butanal adsorbed on amorphous SiO2 with 4.1 OH per nm², coverage 0.69 per nm², reacted: its O on 1 Si, 1 of its C on 1 O, inserted into a surface bond, and in the surface 1 Si-O bond opened | rev-vdW-DF2//r2SCAN+rVV10 (remark: the same calculation in r2SCAN+rVV10 missed its lab check; one small patch, and a learned potential made the glass; the surface is metastable, as it has a lower form; other products may be lower) | adsorption energy with surface reaction, referenced to the gas-phase molecule (exothermic negative): -1.39 eV